Calculated properties

Crystal  Space group  System  Functional  Result
BiSbSe$_3$  R3m, no. 160  -0.5% biaxial strain in the (0001) plane  PBE+D3(BJ)  lattice constant a 4.065 Å; lattice constant c 28.39 Å; density 6.961 g/cm³; mean distance to the nearest neighbour 2.860 Å; shortest distance from Bi to its first shell of neighbours 2.853 Å; longest distance from Bi to its first shell of neighbours 3.054 Å
SnGeSeTe  P4/mmm, no. 123  -  r2SCAN  lattice constant a 4.226 Å; lattice constant c 6.073 Å; density 6.093 g/cm³; mean distance to the nearest neighbour 2.988 Å
Ni$_3$Cu$_3$InBi  Pm, no. 6  +1% biaxial strain in the (001) plane  PBEsol  lattice constant a 4.946 Å; lattice constant b 4.263 Å; lattice constant c 5.235 Å; density 10.39 g/cm³; mean distance to the nearest neighbour 2.545 Å; shortest distance from In to its first shell of neighbours 2.614 Å
LaYAl$_2$O$_6$  R32, no. 155  -0.5% biaxial strain in the (0001) plane  PBE  lattice constant a 5.336 Å; lattice constant c 13.03 Å; density 5.857 g/cm³; mean distance to the nearest neighbour 1.997 Å; shortest distance from Y to its first shell of neighbours 2.285 Å; longest distance from Y to its first shell of neighbours 2.285 Å